Q: What does GGA-PBEsol give for chromium replacing vanadium ($\mathrm{Cr_{V}}$) in ZrV$_4$Mo (space group F$\bar{4}$3m, cubic) (1 out of 16)?
A: The substitution energy is -0.2 eV.

Q: What does HISS give for the (010) face of MgCoGa$_2$ (space group P2$_1$/c, monoclinic) (film 10.7 angstroms in thickness)?
A: The density of states within about 0.2 eV of the Fermi level is 0.295 states/eV per atom.

Task: estimate the GGA-PBEsol result for a neutral native tin interstitial ($\mathrm{Sn_{i}}$) in Mg$_2$PbSnS$_4$ (space group P2/m, monoclinic) (32-atom supercell, elemental reference states).
Answer: defect formation energy 2.8 eV

Q: What does r²SCAN+SOC give for the (10$\bar{1}$0) face of V$_2$GaC (space group P6$_3$/mmc, hexagonal) (film 12.6 angstroms in thickness)?
A: The work function is 4.0 eV.

Q: What does HSE06 give for Pd$_2$AsSe (space group P2$_1$/c, monoclinic)?
A: The calculated band gap is 0.0 eV.

Q: What does r²SCAN give for V$_2$AuS$_4$ (space group Imm2, orthorhombic)?
A: The volume is 19 Å³ per atom.

Task: estimate the HSE06 result for the (110) face of Ba$_2$SrGa (space group P4/mmm, tetragonal) (film 8.7 angstroms in thickness).
Answer: calculated band gap 0.0 eV

Task: estimate the vdW-DF-C09 result for Ni$_3$PtO$_8$ (space group P$\bar{3}$m1, trigonal).
Answer: energy of mixing from NiO2 and PtO2 in the P-3m1 structure 20.19 meV/atom